Computed values

formula  space group  system  functional  remark  result
gas-phase reaction Bi(OMe)3 + H2O → Bi(OH)(OMe)2 + MeOH  -  -  transition-state theory on PBE0-D3(BJ)  not checked against measurements; the barrier from the reactants' complex may be much higher  log10 of the rate per molecule in s⁻¹ under 100 Pa of the co-reactant (200 °C) 1.0; log10 of the rate per molecule in s⁻¹ under 100 Pa of the co-reactant (300 °C) 1.2; log10 of the rate per molecule in s⁻¹ under 100 Pa of the co-reactant (400 °C) 1.4
Co adatom on a freestanding 2H-MoSe$_2$ monolayer  -  -  r2SCAN+rVV10  such values missed their lab check  transition level above valence band (+1/0) 0.78 eV; transition level below conduction band (+1/0) 0.79 eV; transition level relative to the vacuum level (+1/0) -4.80 eV; transition level above valence band (0/-1) 1.59 eV; transition level below conduction band (0/-1) -0.02 eV; transition level relative to the vacuum level (0/-1) -3.99 eV
non-crystalline Ga$_2$O$_3$  -  H atom (neighbours Ga at 1.65 Å (which has 5 O), Ga at 1.81 Å (3 O); nearest O at 2.45 and 2.54 Å) at an O vacancy holding one H (charge 0; as H on metal; the missing O was bonded to 3 Ga; nearest metals Ga at 1.7 Å, Ga at 1.8 Å, Ga at 1.9 Å, Ga at 3.3 Å and Ga at 3.3 Å)  LAK on r2SCAN geometries  a learned potential made the glass; this form is never the stable one in HSE06  net s spin on the atom (in its PAW sphere) 0.023 electrons
the reaction SiH2N(CH3)2* → N(CH3)2* + SiH2* on Ni/Si-terminated NiSi(111)  -  -  optB88-vdW//rev-vdW-DF2  the same calculation in rev-vdW-DF2 missed its lab check  activation barrier from the adsorbed reactant 0.64 eV
free pair of neutral lanthanum and tungsten atoms  -  lowest state found, classical two-body scattering using the repulsive portion of V(R), COM collision energy  scalar-relativistic MP2  not checked against measurements; far from CCSD(T), as second order isn't enough  momentum-transfer cross section (at 100 eV) 5.49 Å²
Zn-doped monoclinic Hf$_{0.5}$Zr$_{0.5}$O$_2$ (P21/c) with Zn on 9.38% of cation sites and charge-compensating vacancies on 4.69% of O sites  -  0 GPa, Zr$_{15}$Hf$_{14}$Zn$_3$O$_{61}$ quasirandom supercell, single configuration  HSE06 on r2SCAN+rVV10 geometries  not checked against measurements  calculated band gap (counting any defect levels) 5.20 eV
wurtzite GaN  P6$_3$mc  O-F pair ($\mathrm{O_{N}}$–$\mathrm{F_{i}}$), charge +1, spin 1/2, about C1 symmetry, nucleus: Ga with 4 N at 1.95 to 1.96 Å, 2.7 Å from the atom with the most spin  HSE06  this charge is never the stable one; the sign means little, as η is near 1  quadrupole coupling eQVzz/h of ⁶⁹Ga 2.80 MHz; field-gradient asymmetry η 0.95
the gas-phase reaction Zn(iPr-amd)(C2H5) → Zn(iPr-amd) + C2H5  -  iPr-amd: N,N'-diisopropylacetamidinate  ωB97M(2)//PBE0-D3(BJ)  not checked against measurements  reaction enthalpy at 298 K 289.4 kJ/mol